Simulation summary

At the PBEsol level, a (110) slab of TiNbGe4 (space group F222) (4.3 Å thick) shows a density of states within about 0.2 eV of the Fermi energy of 0.543 states/eV per atom.

According to PBE, a (010) slab of titanium monosilicide (space group Cmmm) (4.1 Å thick) has a density of states within about 0.2 eV of the Fermi energy of 0.508 states/eV per atom.

According to r²SCAN+rVV10, the (100) surface of LaCu2Si2 (space group I4/mmm) (4.1 Å film) has a density of states within about 0.2 eV of the Fermi energy of 0.359 states/eV per atom.

At the WC level, a (10-10)-cut slab of strontium (thickness: approx. 11 Å) (remark: doubtful: the average over energy may be far from the value at the Fermi level itself, and can even change the other way) shows a density of states within about 0.2 eV of the Fermi energy of 1.495 states/eV per atom.

At the PBE level, a sheet of PdTaNbSe6 (space group Cm) (2 layers) shows a density of states within about 0.2 eV of the Fermi energy of 0.178 states/eV per atom.

At the r²SCAN+D3(BJ)-ATM level, the (100) surface of Ti3MoSi2C6 (space group C2) (14.5 Å film) shows a density of states within about 0.2 eV of the Fermi energy of 0.293 states/eV per atom.

According to PBEsol, TiNiGe2 (space group Pmn2_1) has a density of states within about 0.2 eV of the Fermi energy of 0.426 states/eV per atom.

At the PBEsol level, a (001) film of Ti3GaAl2 (about 14 Å thick ({101} on the underlying tetragonal axes), with Sn for the outermost Al) shows a density of states within about 0.2 eV of the Fermi energy of 0.875 states/eV per atom.

According to LDA, a (11-20) slab of AlB2-type zirconium diboride (space group P6/mmm) (9.4 Å thick) (remark: doubtful: the k-mesh, or the interpolation on it, may be too coarse) has a density of states within about 0.2 eV of the Fermi energy of 0.449 states/eV per atom.

At the PBE level, the (110) surface of Ta2W2Mo (space group I4mm) (4.6 Å film) shows a density of states within about 0.2 eV of the Fermi energy of 1.419 states/eV per atom.

According to PBEsol, a (001) slab of TiNbN2 (space group I4_1/amd) (4.3 Å thick) has a density of states within about 0.2 eV of the Fermi energy of 0.767 states/eV per atom.

According to PBEsol, a (110) slab of Ta5As4 (space group I4/m) (13.8 Å thick) has a density of states within about 0.2 eV of the Fermi energy of 0.429 states/eV per atom.

At the LDA level, a (110) slab of TiVSi4 (space group F222) (8.1 Å thick) shows a density of states within about 0.2 eV of the Fermi energy of 0.667 states/eV per atom.

At the PBEsol level, a (100) slab of Zr2N (space group P4_2/mnm) (10.7 Å thick) shows a density of states within about 0.2 eV of the Fermi energy of 0.906 states/eV per atom.

At the PBEsol level, Ti2RuAl (space group P4/mmm) shows a density of states within about 0.2 eV of the Fermi energy of 0.969 states/eV per atom, a mean carrier speed at the Fermi energy of 2.233 10⁵ m/s, a Voigt–Reuss–Hill shear modulus of 54.01 GPa, an E_VRH of 145.7 GPa, a c11 of 226.3 GPa and a c12 of 125.8 GPa.

According to PBEsol, a (11-20) slab of HfZrCN (space group P3m1) (9.6 Å thick) has a density of states within about 0.2 eV of the Fermi energy of 0.452 states/eV per atom.

According to PBE, a (101) slab of PdPb2 (space group I4/mcm) (11.3 Å thick) has a density of states within about 0.2 eV of the Fermi energy of 0.520 states/eV per atom.

According to PBE, NiCuAl3 (space group P3m1) has a density of states within about 0.2 eV of the Fermi energy of 0.203 states/eV per atom, a Voigt–Reuss–Hill shear modulus of 80.73 GPa, an E_VRH of 197.5 GPa, a c11 of 219.0 GPa, a c12 of 74.41 GPa and a c13 of 53.43 GPa.

At the PBE level, a (001) slab of nickel(II) oxide (space group Fm-3m) (12.3 Å thick) (remark: doubtful) shows a density of states within about 0.2 eV of the Fermi energy of 0.945 states/eV per atom.

According to r2SCAN, a (10-10) slab of C14 HfCr2 (13.0 Å thick) has a density of states within about 0.2 eV of the Fermi energy of 0.897 states/eV per atom.

According to r2SCAN, a (010) slab of WSiGe (space group Pmmn) (4.0 Å thick) has a density of states within about 0.2 eV of the Fermi energy of 0.998 states/eV per atom.

At the PBE level, the (110) surface of ZrTiSi4 (space group F222) (4.3 Å film) shows a density of states within about 0.2 eV of the Fermi energy of 0.410 states/eV per atom.

According to LDA (VWN), a sheet of LaTe3 (space group Cmcm) (2 layers) (remark: doubtful) has a density of states within about 0.2 eV of the Fermi energy of 0.255 states/eV per atom.

At the LDA level, a (010) slab of PtPdGe2 (space group P2_1/m) (5.5 Å thick) shows a density of states within about 0.2 eV of the Fermi energy of 0.465 states/eV per atom.

At the vdW-DF level, YNbSe4 (space group P2/m) shows a density of states within about 0.2 eV of the Fermi energy of 0.173 states/eV per atom.

At the r2SCAN level, a (010) slab of Hf2V2CN3 (space group C2/m) (4.6 Å thick) shows a density of states within about 0.2 eV of the Fermi energy of 0.679 states/eV per atom.

At the rev-vdW-DF2 level, a (11-20) slab of ordered InP0.5Sb0.5 (space group R-3m) (8.0 Å thick) shows a density of states within about 0.2 eV of the Fermi energy of 0.467 states/eV per atom.

According to r²SCAN+SOC, a (11-20) slab of AgAl (space group R-3m) (7.4 Å thick) has a density of states within about 0.2 eV of the Fermi energy of 0.299 states/eV per atom.

According to r²SCAN+SOC, a (100) slab of RuPb2 (space group P4_2/mnm) (16.8 Å thick) (remark: doubtful) has a density of states within about 0.2 eV of the Fermi energy of 0.348 states/eV per atom.

According to PBEsol, a (111)-cut slab of tungsten (~7 Å thick, outermost W replaced by Ag) has a density of states within about 0.2 eV of the Fermi energy of 0.942 states/eV per atom.

According to r2SCAN, a (010) slab of TiTaSi2 (space group P-6m2) (5.8 Å thick) has a density of states within about 0.2 eV of the Fermi energy of 0.698 states/eV per atom.

According to LDA, a freestanding sheet of TiMoTe4 (space group C2/m) (layer count 2) has a density of states within about 0.2 eV of the Fermi energy of 0.688 states/eV per atom.